Simulation summary

an O vacancy holding one H in amorphous In-Y oxide (In:Y = 5:1) by DD-PBE0 (remark: a learned potential made the glass; not checked against measurements; leaves out levels buried in the valence band; some of its traps are shallow in r2SCAN, and may ionise in a larger cell) → standard deviation over sites of the filled Kohn-Sham defect level (charge -1) 0.29 eV